AgBiW$_2$O$_8$ (silver bismuth tungsten oxide) [C2/m, monoclinic] by DFT-r2SCAN → mass density 8.38 g/cm3, E$_{hull}$ (compound itself excluded from the hull) -6 meV/atom, cohesive energy (E$_{coh}$) 5.52 eV atom⁻¹
Sc5SiTe4 [R-3m] by DFT-PBEsol → mass density 5.36 g/cm3, E$_{hull}$ (compound itself excluded from the hull) 22 meV/atom, D(E$_F$) 0.56 per eV per atom
Mg$_2$Ti$_4$O$_9$ (magnesium titanium oxide) [P-3c1, trigonal] by DFT-r2SCAN → mass density 4.16 g/cm3, E$_{hull}$ (compound itself excluded from the hull) 19 meV/atom, cohesive energy (E$_{coh}$) 6.38 eV atom⁻¹, D(E$_F$) 0.17 per eV per atom
Ti-Zn compound TiZn$_4$ [I4/m, tetragonal], treated as non-magnetic by r²SCAN+rVV10 → mass density 7.10 g/cm3, cohesive energy (E$_{coh}$) 2.36 eV atom⁻¹, D(E$_F$) 0.701 per eV per atom
RuTa3S6 [P6322], no spin by r²SCAN+rVV10 → mass density 8.21 g/cm3, cohesive energy (E$_{coh}$) 6.18 eV atom⁻¹, D(E$_F$) 0.349 per eV per atom
BaNb8O14 [Pbam] by DFT-r2SCAN → mass density 6.39 g/cm3, E$_{hull}$ (compound itself excluded from the hull) -26 meV/atom, cohesive energy (E$_{coh}$) 6.83 eV atom⁻¹
Li-Tl compound Li$_5$Tl$_2$ [R-3m, rhombohedral] by DFT-r2SCAN → mass density 5.68 g/cm3, E$_{hull}$ (compound itself excluded from the hull) -2 meV/atom, cohesive energy (E$_{coh}$) 1.99 eV atom⁻¹, D(E$_F$) 0.33 per eV per atom
Li$_2$PtSb (lithium platinum antimonide) [F-43m, cubic] by DFT-r2SCAN → mass density 8.75 g/cm3, E$_{hull}$ (compound itself excluded from the hull) -19 meV/atom, cohesive energy (E$_{coh}$) 3.58 eV atom⁻¹, D(E$_F$) 0.30 per eV per atom
Zn3InGaO6 [R3m] by DFT-r2SCAN → mass density 6.13 g/cm3, E$_{hull}$ (compound itself excluded from the hull) 14 meV/atom, cohesive energy (E$_{coh}$) 4.22 eV atom⁻¹
LiNb$_{36}$B$_{24}$ (lithium niobium boride) [P4/m, tetragonal], treated as non-magnetic by DFT-r2SCAN → mass density 7.77 g/cm3, cohesive energy (E$_{coh}$) 6.86 eV atom⁻¹, D(E$_F$) 0.242 per eV per atom
Ni$_6$SnSb (nickel tin antimonide) [Pmm2, orthorhombic] by DFT-r2SCAN → mass density 9.82 g/cm3, E$_{hull}$ (compound itself excluded from the hull) 17 meV/atom, cohesive energy (E$_{coh}$) 4.33 eV atom⁻¹, D(E$_F$) 0.63 per eV per atom
Sm-Ir compound Sm$_5$Ir$_3$ [P4/ncc, tetragonal] by DFT-r2SCAN → mass density 11.12 g/cm3, E$_{hull}$ (compound itself excluded from the hull) -31 meV/atom, D(E$_F$) 0.66 per eV per atom
MnIn$_{17}$Al$_{18}$P$_{36}$ (manganese indium aluminum phosphide) [Pm, monoclinic] by DFT-PBEsol → mass density 3.69 g/cm3, E$_{hull}$ (compound itself excluded from the hull) 43 meV/atom, D(E$_F$) 0.06 per eV per atom
alpha-RuP$_4$ [P2$_1$/c, monoclinic] by r²SCAN+rVV10 → mass density 4.86 g/cm3, E$_{hull}$ (compound itself excluded from the hull) 16 meV/atom, cohesive energy (E$_{coh}$) 4.70 eV atom⁻¹; vs observed: density = 4.86 g/cm³ (r (CdP4 type), 298 K, X-ray density)
Ag$_4$CdGe$_2$S$_7$ [Cc, monoclinic] by r²SCAN+rVV10 → mass density 4.88 g/cm3, E$_{hull}$ (compound itself excluded from the hull) 6 meV/atom, cohesive energy (E$_{coh}$) 3.47 eV atom⁻¹
CaSi7P10 [P1] by DFT-r2SCAN → mass density 2.49 g/cm3, E$_{hull}$ (compound itself excluded from the hull) 23 meV/atom, cohesive energy (E$_{coh}$) 4.12 eV atom⁻¹
YInSe3 [R3m] by r²SCAN+D4 → mass density 5.07 g/cm3, E$_{hull}$ (compound itself excluded from the hull) 24 meV/atom
Mn12Ge5 [C2/m] by DFT-r2SCAN → mass density 6.78 g/cm3, E$_{hull}$ (compound itself excluded from the hull) 52 meV/atom, cohesive energy (E$_{coh}$) 3.54 eV atom⁻¹, D(E$_F$) 0.47 per eV per atom
Nowotny–Juza LiMgAs by DFT-r2SCAN → mass density 3.00 g/cm3, E$_{hull}$ (compound itself excluded from the hull) 323 meV/atom, cohesive energy (E$_{coh}$) 2.62 eV atom⁻¹
Cs$_3$SbI [C2/m, monoclinic] by r²SCAN+rVV10 → mass density 4.04 g/cm3, E$_{hull}$ (compound itself excluded from the hull) 38 meV/atom, cohesive energy (E$_{coh}$) 2.37 eV atom⁻¹
PrAgGe [P63mc] by DFT-r2SCAN → mass density 7.66 g/cm3, E$_{hull}$ (compound itself excluded from the hull) -45 meV/atom, D(E$_F$) 0.12 per eV per atom
Sr4Ru4O11 [Pm] by DFT-r2SCAN → mass density 6.36 g/cm3, E$_{hull}$ (compound itself excluded from the hull) 103 meV/atom, cohesive energy (E$_{coh}$) 5.30 eV atom⁻¹, D(E$_F$) 0.34 per eV per atom
PbFCl-type BaClF by DFT-r2SCAN → mass density 4.53 g/cm3, E$_{hull}$ (compound itself excluded from the hull) -54 meV/atom, cohesive energy (E$_{coh}$) 5.04 eV atom⁻¹; vs observed: density = 4.51 g/cm³ (tetragonal, 291 K)
Si$_2$N$_3$H [Cmc2$_1$, orthorhombic] by r²SCAN+rVV10 → mass density 2.78 g/cm3, E$_{hull}$ (compound itself excluded from the hull) -15 meV/atom, cohesive energy (E$_{coh}$) 5.52 eV atom⁻¹